First-principles data

Q: What does r2SCAN+rVV10 with HSE06 band edges give for Pnma ThSe2(100) on F-43m AlAs(110)?
A: The valence offset (film less substrate) is -0.0925 eV and the conduction offset (film less substrate) is -1.02 eV.

Task: estimate the r2SCAN+rVV10 result for P2_1/c Co2Al9(101) deposited on Fm-3m Cu(110), lattice match 3.
Answer: work of separation 3.21 J/m², shortest distance across 2.28 Å and contact potential -0.347 eV

Task: estimate the r2SCAN+rVV10 with HSE06 band edges result for P3_121 Se(10-10) deposited on I-42d CuGaSe2(110).
Answer: valence offset (film less substrate) -0.00843 eV and conduction offset (film less substrate) 0.203 eV

Q: What does r2SCAN with HSE06 band edges give for Ir3Ti on amorphous Al2O3 (remark: a learned potential made the glass; doubtful)?
A: The hole barrier is 3.71 eV.

Q: What does r2SCAN give for Na solute in Al at 650 K?
A: The free energy of segregation to grain boundaries is -0.837 eV, the segregation energy at the deepest site is -0.920 eV and the volume added per dissolved atom is 9.49 Å³.

Task: estimate the r2SCAN+rVV10 result for F-43m ZnTe(110) deposited on F-43m ScNiSb(110).
Answer: work of separation 1.71 J/m², shortest distance across 2.60 Å and interface dipole -0.00523 eV

Q: What does r2SCAN give for the (0 0 1) surface of Li2AlF5 in #63?
A: The ionization energy is 8.96 eV.

Task: estimate the r2SCAN+rVV10 with HSE06 band edges result for F-43m GaAs(100) deposited on I4/mcm RbN3(112).
Answer: valence offset (film less substrate) 2.69 eV and conduction offset (film less substrate) -1.56 eV

Q: What does r2SCAN+rVV10 give for Pm-3m HfIr3(100) deposited on Fm-3m LaN(100) (remark: this method failed a lab check: work of separation)?
A: The work of separation is 3.15 J/m².

Q: What does r2SCAN+rVV10 give for P4mm BaTiO3(110) deposited on Fm-3m Li2Te(111), lattice match 2?
A: The work of separation is 0.665 J/m², the shortest distance across is 1.84 Å and the interface dipole is -0.177 eV.

Task: estimate the r2SCAN+rVV10 result for Fm-3m Cu(100) deposited on P2_1/c La2Si2O7(001).
Answer: shortest distance across 2.00 Å and interface dipole 0.874 eV

Q: What does r2SCAN+rVV10 give for P6_3/mmc Be(10-10) deposited on P-4m2 Si3Ge(112) [diamond structure (110)], lattice match 3?
A: The shortest distance across is 2.18 Å and the interface dipole is -0.407 eV.